formula; case; method; Hirshfeld partial charge on indium [e]; Hirshfeld charge on the trimethylamine ligand [e]; unpaired spin population on indium from Hirshfeld analysis; Hirshfeld spin population on the trimethylamine ligand
gaseous In(NMe3); name: (trimethylamine)indium; ωB97X-D3(BJ); -0.15; 0.15; 0.90; 0.1